| Crystal | System | Functional | Remark | Result |
|---|---|---|---|---|
| gas-phase addition of CH₃OH to RuO₄ to form RuO₃(CH₃O)(OH) | - | transition-state theory with Eckart tunneling on CCSD(T)//ωB97X-D3(BJ) | not checked against measurements; may be far slower at low pressure; its basis overbinds saddles with such heavy atoms, so the barrier is probably too low | decadic logarithm of the reaction rate constant in cm³ per molecule per second at 100 °C in the high-pressure limit -28.9; decadic logarithm of the reaction rate constant in cm³ per molecule per second at 200 °C in the high-pressure limit -25.7; decadic logarithm of the reaction rate constant in cm³ per molecule per second at 300 °C in the high-pressure limit -23.6; decadic logarithm of the reaction rate constant in cm³ per molecule per second at 400 °C in the high-pressure limit -22.0 |
| α-cristobalite SiO₂(101) surface with 4.9 NH₂/nm² | band of the antisymmetric C-H stretch of CH3 bonded to C (5 modes per cell) at the reacting site after the step N-H* + Hf(NEtMe)4 → N-Hf(NEtMe)3* + HNEtMe, supercell cross-section 1.6 nm² | r2SCAN+rVV10 | one of several forms of this termination; the product may have lower forms | average length of the bonds undergoing the stretching vibration 1.094 Å; Cartesian interatomic force constant along the bond 29.6 eV/Å² |
| Sn(NMe2)4 adsorbed on Si(111), with one H on each top Si atom | molecular adsorbate, areal density 0.87 nm⁻² | r2SCAN+rVV10 | not checked against measurements | ΔE_ads (negative means binding) -0.49 eV |
| AlH(CH₃)₂* dissociation to AlH(CH₃)* and CH₃* on Al–Sc-terminated Al₃Sc(111) with an adlayer of 16.4 Al atoms nm⁻² | cell cross-section 1.16 nm^2 | harmonic transition-state theory on RPBE//rev-vdW-DF2 | the surface itself rearranges; counts from the reactant's rearranged layer | log10 γ at 300 °C, γ = reaction probability per gas-surface collision -1.4 |
| Ga vacancy near the interface of Al2O3 on GaN(0001) | GaN (0001) Ga-face against Al₂O₃, interface 1, 6.1 Å into GaN, site bonded to 4 N | hybrid DFT (HSE06) | one site in one model; a metastable level; the defect moves or rebonds away from this site; a broken-symmetry spin state; this method missed its lab check; includes rebonding | vertical trap level above E_V of GaN, charge state +2 → +1 1.98 eV; E_rel (q: +2 → +1, after the vertical transition) 1.02 eV; configuration coordinate displacement ΔQ for the +2/+1 transition 12.3 amu^½ Å |
| reaction Ru(cymene)(chd)* → Ru(cymene)* + chd* on Ru(10-15) | chd: 1,3-cyclohexadiene, cymene: p-cymene | harmonic transition-state theory on optB88-vdW//rev-vdW-DF2 | the same calculation in rev-vdW-DF2 missed its lab check on barriers | base-10 logarithm of the forward reaction rate constant in s⁻¹ at 200 °C 9.1; base-10 logarithm of the forward reaction rate constant in s⁻¹ at 300 °C 9.9; base-10 logarithm of the forward reaction rate constant in s⁻¹ at 400 °C 10.5; log10(k_rev/s⁻¹) at 300 °C, per site at unit coverages 3.0; log10 γ at 300 °C, γ = reaction probability per gas-surface collision 0.0 |
| loss of H⁺ from [GaCl(H₂O)₅]²⁺ to form [GaCl(OH)(H₂O)₄]⁺ in aqueous solution | - | ωB97M-V/SMD//B3LYP-D4 with no outer waters and a literature proton hydration energy | this method missed its lab check; the method's mean absolute error on like measurements is 4.1 log units | acid dissociation exponent at 25 °C -2.4; Δ_rG° at 25 °C -13.9 kJ mol⁻¹ |
| otherwise H-covered 4H-SiC(11-20) | reaction NH2* → NH2(g) (desorption of a radical) at a surface Si atom, H bonded to a neighbouring C, A = 1.07 nm² per cell | RPBE//r2SCAN+rVV10 | not checked against measurements | calculated desorption energy 3.91 eV |